Computed values

CdZrO3 (No. 62), at 10 GPa
functional: HSE
calculated smallest direct gap: 4.469 eV

BaNiO2 (Cmcm), +1.6% biaxial strain in the (100) plane
functional: MACE-MPA-0 (machine-learned potential)
energy relative to the unstrained cell: 4.308 meV/atom
mean in-plane stress, positive in tension: 2.494 GPa

Ba2HfTaO6 (P4/mmm), -2% biaxial strain in the (110) plane
functional: r²SCAN
volume: 14 Å³ per atom

Mg3Se2Te (No. 156)
functional: GGA-PBEsol
electron effective mass: 0.18 electron masses